Crystal, Symmetry, System, Method, Remark, Result, experimental value
matlockite-type BaFCl, -, "neutral missing fluorine atom (V_F), supercell size: 24 atoms", PBE+D3(BJ), -, net μ_spin per cell 1 μB; highest spin magnetic moment among all atomic sites 0.032 μB, -
beta-HgS, F-43m, "(110) surface, 6.2 Å film", DFT-PBEsol, -, CBM depth below vacuum 4.69 eV, -
rock-salt MnO (001), -, d_slab = 4.3 Å, DFT-PBEsol, not the ground state, magnetization M 2.38 Bohr magnetons per atom, -
ordered Sn0.5Ge0.5 (110), No. 216, 4.3 Å film with H-terminated surfaces, DFT (LDA), doubtful: it includes the strain energy of another functional's geometry, surface formation energy with respect to the bulk and H2 molecules 0.347 J/m², -
Al2CuTi, No. 44, -, PET-OMat-S (machine-learned potential), -, GH 49.92 GPa; Hill-averaged Young's modulus 128.8 GPa; Poisson's ratio (Voigt–Reuss–Hill average) 0.290; aggregate compressional wave velocity VP 6.105 km s⁻¹; S-wave velocity of the polycrystalline material 3.317 km s⁻¹; Debye temperature ΘD from the average sound velocity 445.4 K, -
fluorite-type CoSi2, Fm-3m, "(111) surface, 15.3 Å film", PW91, -, electronic density of states near the Fermi level (within about 0.2 eV) 0.456 states/eV per atom, -
MoSSe, No. 8, "nanosheet, layer count 1", rev-vdW-DF2, -, effective mass of electrons 0.60 m0, -
Na2WO4, Fd-3m, "neutral W vacancy, 56-atom cell", DFT-r2SCAN, -, net μ_spin per cell 6 μB; highest spin magnetic moment among all atomic sites 1.368 μB, -
ferroelectric NbLiO3 (11-20), -, d_slab = 7.7 Å, HSE06@PBE, -, CBM depth below vacuum 3.52 eV, NbLiO3 (R3c): electron affinity 1.5 eV
β-Si3N4, P63/m, "S substituting for N (site 1 of 2), 1 in 24", DFT-PBEsol, -, unit-cell parameter a 7.705 Å; cell length c 2.929 Å; average of the 3 shortest interatomic distances from the doping site 2.181 Å; atomic volume change ΔΩ/Ω0 2.644 %, -
InCd3 (10-10), No. 166, d_slab = 4.8 Å, MACE-MPA-0 (machine-learned potential), -, surface energy per unit area 0.37 J/m², -
Zn2PBr, No. 160, "nanosheet, 4-layer slab", PET-OMat-S+D3(BJ) (machine-learned potential), -, cleavage energy 0.31 J/m², -